DFT results

Q: What does HSE06 give for ordered In$_{0.5}$GaSc$_{0.5}$YN$_{3}$ [Amm2, orthorhombic] (remark: doubtful: it includes the strain energy of another functional's geometry)?
A: The energy of mixing from InGa2Sc3N6 and InGa2Y3N6 in the Amm2 structure is -5.563 meV/atom.